Computed values

formula; symmetry; theory; worst-axis resistivity scaling figure of merit ρ_0 × λ [×10⁻¹⁶ Ω m²]
Zr2PdPt; Amm2; r2SCAN; 24.6